First-principles data

1. YLuCd2P2O2 (P2/m): BEEF-vdW (remark: doubtful: it includes the strain energy of another functional's geometry) energy of formation -1.69 eV/atom